Q: What does r2SCAN+rVV10 give for HfO$_2$:Be (Pca2₁, 3.12% cation-site substitution, 1.56% of O sites vacant for charge balance) ((111) film, +2% biaxial strain, Hf$_{31}$BeO$_{63}$ SQS cell, homogeneous polarization switching with polar and spacer layers interchanged) (remark: not checked against measurements)?
A: The energy of the reversed state relative to the start, with the dopants left in place is 0.7 meV per formula unit, the spontaneous polarization (half the charge switched along c) is 41.4 μC/cm² and the spontaneous polarization (normal to the film) is 23.6 μC/cm².

Q: What does DFT (LDA) give for HfO$_2$:Al (Pca2₁, 12.5% cation-site substitution, 3.12% of O sites vacant for charge balance) ((111) film, 0% biaxial strain, Hf$_{28}$Al$_4$O$_{62}$ SQS cell, homogeneous polarization switching with polar and spacer layers interchanged) (remark: not checked against measurements; a more distorted form of the stress-free polar phase is lower)?
A: The energy of the reversed state relative to the start, with the dopants left in place is -25.8 meV per formula unit and the spontaneous polarization (half the charge switched along c) is 35.7 μC/cm².

Q: What does DFT (LDA) give for polar orthorhombic Hf$_{0.5}$Zr$_{0.5}$O$_2$ (space group Pca2_1) with 6.25% of the cations replaced by Ba and 12.5% by Nb (σ = 0, one Hf$_{13}$Zr$_{13}$Nb$_4$Ba$_2$O$_{64}$ SQS supercell, coherent polarization reversal with polar/spacer layer exchange) (remark: not checked against measurements)?
A: The energy of the reversed state relative to the start, with the dopants left in place is 0.5 meV per formula unit and the spontaneous polarization (half the charge switched along c) is 52.8 μC/cm².

Task: estimate the DFT (PBEsol) result for ZrO$_2$:Lu (Pca2₁, 6.25% cation-site substitution, 1.56% of O sites vacant for charge balance) ((001) film, +2% biaxial strain, Zr$_{30}$Lu$_2$O$_{63}$ SQS cell, homogeneous polarization switching with polar and spacer layers interchanged) (remark: not checked against measurements).
Answer: energy of the reversed state relative to the start, with the dopants left in place 8.0 meV per formula unit and spontaneous polarization (half the charge switched along c) 42.2 μC/cm²

Q: What does DFT (PBEsol) give for polar orthorhombic Hf$_{0.5}$Zr$_{0.5}$O$_2$ (space group Pca2_1) with 3.12% of the cations replaced by La and 3.12% by P (0 GPa, one Hf$_{15}$Zr$_{15}$LaPO$_{64}$ quasirandom supercell, spatially uniform +P to −P switching, tetragonal pathway) (remark: not checked against measurements)?
A: The energy of the reversed state relative to the start, with the dopants left in place is -6.4 meV per formula unit and the spontaneous polarization (half the charge switched along c) is 42.1 μC/cm².

Task: estimate the DFT (PBEsol) result for polar orthorhombic (Pca21) Hf0.5Zr0.5O2 with Se on 1.56% of the anion sites (stress-free, one quasi-random Hf16Zr16O63Se cell, uniform polarization reversal with the polar and spacer layers swapping roles) (remark: not checked against measurements).
Answer: energy of the reversed state relative to the start, with the dopants left in place 26.5 meV per formula unit and spontaneous polarization (half the charge switched along c) 51.1 μC/cm²

Task: estimate the DFT (PBEsol) result for polar orthorhombic (Pca21) HfO2 with Y on 6.25% of the cation sites and compensating vacancies on 1.56% of the O sites, with the dopants filling adjacent cation planes in turn, normal to the polar phase's c axis (stress-free, Hf30Y2O63 cell, uniform polarization reversal with the polar and spacer layers swapping roles) (remark: not checked against measurements).
Answer: energy of the reversed state relative to the start, with the dopants left in place 12.2 meV per formula unit and spontaneous polarization (half the charge switched along c) 49.9 μC/cm²

Task: estimate the DFT (PBEsol) result for Hf$_{0.5}$Zr$_{0.5}$O$_2$:Cr (Pca2₁, 12.5% cation-site substitution, 3.12% of O sites vacant for charge balance) (0 GPa, one Hf$_{14}$Zr$_{14}$Cr$_4$O$_{62}$ quasirandom supercell, spatially uniform +P to −P switching, tetragonal pathway) (remark: not checked against measurements; the tetragonal structure is distorted).
Answer: energy of the reversed state relative to the start, with the dopants left in place 18.1 meV per formula unit and spontaneous polarization (half the charge switched along c) 43.4 μC/cm²

Task: estimate the r2SCAN+rVV10 result for polar orthorhombic ZrO$_2$ (space group Pca2_1) with 6.25% of the cations replaced by Ca and 12.5% by Ta (σ = 0, one Zr$_{26}$Ta$_4$Ca$_2$O$_{64}$ SQS supercell, coherent polarization reversal with polar/spacer layer exchange) (remark: not checked against measurements).
Answer: energy of the reversed state relative to the start, with the dopants left in place 4.3 meV per formula unit and spontaneous polarization (half the charge switched along c) 51.7 μC/cm²

Q: What does r2SCAN+rVV10 give for polar orthorhombic (Pca21) HfO2 with Sc on 3.12% of the cation sites and P on 3.12% of the cation sites (stress-free, one quasi-random Hf30ScPO64 cell, uniform polarization reversal with the polar and spacer layers swapping roles) (remark: not checked against measurements)?
A: The energy of the reversed state relative to the start, with the dopants left in place is -1.7 meV per formula unit and the spontaneous polarization (half the charge switched along c) is 48.6 μC/cm².

Q: What does DFT (r2SCAN) give for HfO$_2$:La (Pca2₁, 6.25% cation-site substitution, 1.56% of O sites vacant for charge balance) ((001) epitaxial film, biaxial strain of +1%, alloy modelled by one Hf$_{30}$La$_2$O$_{63}$ SQS, spatially uniform switching via a tetragonal structure) (remark: not checked against measurements; the tetragonal structure is no minimum here, so the path may pass by others)?
A: The energy of the reversed state relative to the start, with the dopants left in place is 42.3 meV per formula unit and the spontaneous polarization (half the charge switched along c) is 42.2 μC/cm².

Task: estimate the DFT (PBEsol) result for Hf$_{0.75}$Zr$_{0.25}$O$_2$:Ca (Pca2₁, 3.12% cation-site substitution, 1.56% of O sites vacant for charge balance) (σ = 0, one Hf$_{23}$Zr$_8$CaO$_{63}$ SQS supercell, coherent polarization reversal with polar/spacer layer exchange) (remark: not checked against measurements).
Answer: energy of the reversed state relative to the start, with the dopants left in place 18.7 meV per formula unit and spontaneous polarization (half the charge switched along c) 50.0 μC/cm²

Task: estimate the DFT (PBEsol) result for polar o-HfO$_2$ with 12.5% of the cations replaced by Ce ((111) film, 0% biaxial strain, Hf$_{28}$Ce$_4$O$_{64}$ SQS cell, homogeneous polarization switching with polar and spacer layers interchanged) (remark: not checked against measurements).
Answer: energy of the reversed state relative to the start, with the dopants left in place 5.6 meV per formula unit and spontaneous polarization (half the charge switched along c) 48.5 μC/cm²

Task: estimate the DFT (LDA) result for polar orthorhombic (Pca21) HfO2 with Sr on 6.25% of the cation sites and Ta on 12.5% of the cation sites (stress-free, one quasi-random Hf26Ta4Sr2O64 cell, uniform polarization reversal with the polar and spacer layers swapping roles) (remark: not checked against measurements).
Answer: energy of the reversed state relative to the start, with the dopants left in place 4.4 meV per formula unit and spontaneous polarization (half the charge switched along c) 53.5 μC/cm²

Q: What does DFT (LDA) give for polar orthorhombic Hf$_{0.5}$Zr$_{0.5}$O$_2$ (space group Pca2_1) with 6.25% of the cations replaced by Ge and 6.25% by Ce (σ = 0, one Hf$_{14}$Zr$_{14}$Ge$_2$Ce$_2$O$_{64}$ SQS supercell, coherent polarization reversal with polar/spacer layer exchange) (remark: not checked against measurements)?
A: The energy of the reversed state relative to the start, with the dopants left in place is -7.5 meV per formula unit and the spontaneous polarization (half the charge switched along c) is 45.9 μC/cm².

Task: estimate the DFT (r2SCAN) result for polar o-HfO$_2$ with 6.25% of the cations replaced by Sn ((111) epitaxial film, biaxial strain of -2%, alloy modelled by one Hf$_{30}$Sn$_2$O$_{64}$ SQS, spatially uniform switching via a tetragonal structure) (remark: not checked against measurements).
Answer: energy of the reversed state relative to the start, with the dopants left in place -3.2 meV per formula unit and spontaneous polarization (half the charge switched along c) 54.7 μC/cm²